First-principles data

Formula; Space group; Case; Method; Remark; Isotropic hyperfine parameter a for zirconium-91 [MHz]
monoclinic ZrO2; P21/c; Tc atom occupying a Zr lattice site (Tc_Zr), charge +2, spin 1/2, about C1 symmetry, nucleus: Zr with 7 O at 2.04 to 2.27 Å, 3.44 Å from the atom with the most spin; DFT-HSE06; "hardly checked against measurements for such a metal; the isotropic part is numerically unsure by about 3 MHz; the isotropic part lacks core polarization"; -14.1